formula & symmetry & system & functional & remark & result \\
\hline
gaseous TiF4 & - & name: titanium tetrafluoride & CCSD(T)//ωB97X-D3(BJ) & not checked against measurements; a large triples correction & anion vertical detachment energy 2.64 eV \\
hexagonal Ta$_2$N & P$\bar{3}$1m & r2SCAN-relaxed structure & r2SCAN + Boltzmann transport with a constant mean free path & not checked against measurements & transverse orbital magnetoresistance Δρ/ρ (averaged over three axes, with field times mean free path at 100 T nm) 0.41 %; transverse orbital magnetoresistance Δρ/ρ (averaged over three axes, with field times mean free path at 1000 T nm) 22 %; longitudinal orbital magnetoresistance Δρ/ρ (averaged over three axes, with field times mean free path at 100 T nm) 0.18 %; longitudinal orbital magnetoresistance Δρ/ρ (averaged over three axes, with field times mean free path at 1000 T nm) 10 % \\
the third intermediate in the aqueous cleavage of the Si-O bond of Si(NHSiH3)(OSiH3)(OH)-OSiH3 (a cluster model of silicon oxynitride) by water & - & 3 further explicit waters, in pure water, associative path; at this point: adduct & B3LYP-D4/C-PCM & - & Si-O distance (bond to the leaving group) 1.995 Å \\
Ru & P63/mmc & Pb on Ru's site at the top of the slip by 1/3[1-100] on (0001) & r2SCAN meta-GGA & not checked against measurements; the reference site may not be converged & segregation energy (on the site nearest the fault plane, negative if bound) -1.021 eV; change in the fault energy per 1% of sites (estimated for a dilute random solution) -47.6 mJ/m² \\
amorphous Al2O3 with 7.2 OH per nm² & - & reaction O-[C4H12NSi]* + HfCl4 → O-HfCl3* + [C4H12NSi]Cl at a full inhibitor layer of bis(dimethylamino)dimethylsilane (bound by SiMe2(NMe2)2 + H* → SiC4H12N* + C2H7N; 1.8 per nm²), 1.11 nm² cell, gas at 10 Pa & transition-state theory on ωB97M-V//r2SCAN+rVV10 & not checked against measurements; an unconfirmed saddle; one patch of a glass that a learned potential made; the slab has a lower form; with estimated vibrations & log10 of the rate constant of the reaction from the adsorbed state in s⁻¹ (250 °C) -7.5 \\
w-Ga$_{0.75}$Sc$_{0.25}$N:Lu with Lu at 2.08% of cation sites & - & cell and ions relaxed to zero stress, single Ga$_{35}$Sc$_{12}$LuN$_{48}$ SQS cell & r2SCAN meta-GGA & not checked against measurements & lattice constant a 3.284 Å; lattice constant c 5.214 Å \\
(101) surface of α-cristobalite SiO$_2$ with a single-silanol density of 4.9 nm⁻² & - & C atom (in C6H17N2OZr; bonded to 3 H and N; C-N 1.44 Å) of the adsorbed product of the step O-Zr(NEtMe)3* + H2O → O-Zr(NEtMe)2(OH)* + HNEtMe (earlier: Zr(NEtMe)4 binds at O-H and loses NEtMe as HNEtMe), coverage 0.61 × 10¹⁴ cm⁻² & HSE06 ΔSCF on r2SCAN+rVV10 geometries & its lab check passed, but had no case like this; the product may have lower forms & core-level C 1s binding energy (from the vacuum level of the adsorbate-free surface, calibrated to one measured line) 290.70 eV \\
neutral V atom interacting with a neutral Br atom in vacuum & - & lowest state found, E(AB) − E(A) − E(B) & scalar-relativistic r2SCAN & not checked against measurements; r2SCAN's free V atom has a configuration that isn't the lowest in CCSD(T) & interaction energy (0.9 Å apart) 184.9 eV; interaction energy (1 Å apart) 117.0 eV; interaction energy (1.1 Å apart) 74.92 eV; interaction energy (1.2 Å apart) 48.80 eV; interaction energy (1.3 Å apart) 31.08 eV; interaction energy (1.4 Å apart) 19.37 eV \\
an isolated pair of neutral P and Ti atoms & - & lowest electronic state found, relative to the separate atoms & scalar-relativistic PBE0 & not checked against measurements & interaction energy (0.45 Å apart) 981.1 eV; interaction energy (0.5 Å apart) 733.6 eV; interaction energy (0.6 Å apart) 440.9 eV; interaction energy (0.7 Å apart) 284.0 eV; interaction energy (0.8 Å apart) 183.6 eV; interaction energy (0.9 Å apart) 113.5 eV \\
bare (110)-oriented tungsten surface & - & surface W atom (bonded to H and 10 W; level with the adsorbate-free surface's top heavy atom; one of 6 alike) beside reacted AsH3 (split into As (on W) and 3 × H (on W)), coverage 0.88 × 10¹⁴ cm⁻² & r2SCAN+rVV10 & other products may be lower & bond length W-H 1.90 Å; shortest bond length W-W 2.68 Å; longest bond length W-W 3.17 Å \\
baddeleyite-type HfO$_2$ & - & aluminum atom occupying a hafnium lattice site complexed with interstitial fluorine (Al$_{\mathrm{Hf}}$–F$_{\mathrm{i}}$), charge -1, spin 1/2, about C1 symmetry, nucleus: Hf with 7 O at 2.08 to 2.28 Å and 1 F at 2.12 Å, 2.19 Å from the atom with the most spin & HSE06 hybrid DFT & this charge is never the stable one & net spin on the atom (in its Voronoi cell) -0.013 electrons; net s spin on the atom (in its PAW sphere) -0.001 electrons; net p spin on the atom (in its PAW sphere) -0.001 electrons; net d spin on the atom (in its PAW sphere) -0.012 electrons \\
free-standing (0001) film of 8 cation layers cut from layered hexagonal (P63/mmc) ZnO & - & Miller indices referred to a 3.4 × 3.4 × 4.4 Å cell, clean surface & r2SCAN+rVV10 & not checked against measurements & spacing between cation layers 1 and 2 (counted from the surface, mean of both faces) 2.174 Å; spacing between cation layers 2 and 3 (counted from the surface, mean of both faces) 2.236 Å; spacing between cation layers 3 and 4 (counted from the surface, mean of both faces) 2.223 Å; spacing between cation layers 4 and 5 (counted from the surface, mean of both faces) 2.227 Å \\
Mo(110) with half a monolayer of O adsorbed at three-fold hollows in a (2×1) pattern & - & C atom (in C11H13Hf; bonded to 3 H and Hf) of reacted HfCp2Me2 (split into C11H13Hf (on O) and CH3 (on Mo)), coverage 0.89 × 10¹⁴ cm⁻² & r2SCAN on r2SCAN+rVV10 geometries & other products may be lower & Bader charge of C (ground state) -0.38 e; Bader charge of C (with the core hole, counting its charge) -1.22 e; adsorbate's gain of Bader electrons with the core hole (which overstates the charge transfer) 0.41 \\
neutral Mg atom interacting with a neutral Zn atom in vacuum & - & lowest state found, E(AB) − E(A) − E(B) & scalar-relativistic r2SCAN & not checked against measurements & interaction energy (1.8 Å apart) 4.017 eV; interaction energy (2 Å apart) 2.107 eV; interaction energy (2.2 Å apart) 1.037 eV; interaction energy (2.4 Å apart) 0.453 eV; interaction energy (2.6 Å apart) 0.146 eV; interaction energy (2.8 Å apart) -0.005 eV \\
a-InGaZnO$_4$ at a low density of 5.24 g/cm³ & - & O atom (neighbours In at 2.11 Å (which has 6 O), In at 2.16 Å (5 O), In at 2.17 Å (6 O), In at 2.37 Å (6 O)), melt-quench model no. 8, without defects & r2SCAN ΔSCF & not checked against measurements; a learned potential made the glass & core-level O 1s binding-energy shift (relative to its element's mean in the defect-free film) -0.22 eV \\
wurtzite BeO & - & sulfur atom occupying an oxygen lattice site (SO) & HSE06 hybrid DFT & a further charge may be stable & lowest stable charge -2 e \\
adsorbed Ir(CH$_2$CHCH)(CO)$_3$ on Al/Ir-terminated IrAl(110) & - & - & rev-vdW-DF2 & - & net Bader charge on the adsorbate -1.31 e; work function change on adsorption (one adsorbate per 1.79 nm²) 0.26 eV; highest harmonic wavenumber of the adsorbate 3015 cm-1 \\
bare TiN(100) & - & reaction MoCl5 → MoCl4* + Cl* at a full inhibitor layer of 1-hexyne (bound by BuCCH → C6H9* + ½ H2; 5.6 per nm²), 1.78 nm² cell, gas at 10 Pa & transition-state theory on r2SCAN+rVV10 & not checked against measurements; from a constrained structure, not a true saddle; the inhibitors move aside, over an unknown barrier; the rate leaves out the wait in a deeper state, so may be far too fast; the top may be a constrained point on the way into the layer; with estimated vibrations & log10 of the reverse rate constant in s⁻¹ (400 °C) -7.4; log10 of the reaction probability per collision (400 °C) -3.0 \\
m-phase Hf$_{0.5}$Zr$_{0.5}$O$_2$ with P21/c symmetry & - & polar-phase (101) in-plane lattice, ε$_∥$ = -1%, this phase in its lowest-energy epitaxial orientation, single quasirandom Hf$_{16}$Zr$_{16}$O$_{64}$ supercell & r2SCAN meta-GGA & not checked against measurements; the monoclinic phase is strongly distorted & shortest edge of the pseudocubic cell 5.000 Å; middle edge of the pseudocubic cell 5.186 Å; longest edge of the pseudocubic cell 5.515 Å \\
solid In(C5H7O3)3 (C5H7O3 has SMILES COC(=O)C=C(C)[O-]) & - & molecular crystal, space group P-1, 2 formula units per primitive cell, hypothetical packing copied from the Al analogue & rev-vdW-DF2 & this method missed its lab check on differences between like compounds; this functional's sublimation energies depend on the pseudopotentials & static sublimation energy (no vibrations) 141.6 kJ/mol; sublimation enthalpy at 298 K (estimated as the static energy minus 2RT) 136.7 kJ/mol; energy to separate the crystal into unrelaxed molecules 151.0 kJ/mol; energy change of a free molecule on relaxing from its shape in the crystal -9.3 kJ/mol \\
the gas-phase dissociative ionization e⁻ + Si(nBu)F3 → Si(nBu)F2 + F⁺ + 2 e⁻ & - & - & B2GP-PLYP-D3(BJ)//ωB97X-D3(BJ) & not checked against measurements & thermochemical threshold energy at 0 K 24.36 eV \\
capacitor at V = 0 (film: wurtzite AlN (0001), both electrodes: NbN (111) with Nb termination) & - & monodomain film of 8 cation layers, rocksalt NbN electrodes strained to the film lattice, sharp interfaces, layer index increasing along P & r2SCAN+rVV10 & not checked against measurements; an electrode reconstructed & out-of-plane polar cation-anion offset in cation plane 7 0.58 Å; out-of-plane polar cation-anion offset in cation plane 8 0.61 Å \\
insertion ScBr$_3$(g) + SiCl$_2$(g) → Sc(SiBrCl$_2$)Br$_2$(g) & - & - & ωB97X-D3(BJ) & the bond is only partly broken in the product & Hirshfeld charge on the Sc in the product 0.40 e; Hirshfeld charge on the Si in the product 0.20 e \\
H-covered GaN(0001) & - & neutral B atom on Ga's site, H on three top atoms in four, 1.05 nm² cell & rev-vdW-DF2//r2SCAN+rVV10 & r2SCAN+rVV10 missed its lab check & segregation energy from the fifth atomic layer to the top atomic layer (a covered site) (negative if favourable) -0.41 eV; segregation energy from the fifth atomic layer to the top atomic layer (a threefold site) (negative if favourable) -0.97 eV; segregation energy from the fifth atomic layer to the third atomic layer (negative if favourable) -0.20 eV \\